hydrogenated amorphous silicon (a-Si:H) containing 10% hydrogen (H12Si108 supercell), reaction Si-Si + HBr → Si-Br + H-Si of one molecule with one Si-Si bond, lowest among the bonds of this kind examined / rev-vdW-DF2 on r2SCAN+rVV10 geometries (remark: barely checked against measurements; a learned potential made the glass; some cells of the glass have a lower form; probably about 0.2 eV too low, to judge by coupled cluster on molecules; the molecule may have easier ways to react; the attacked bond doesn't fully break) / transition-state energy relative to the gas-phase molecule and pristine glass: -0.25 eV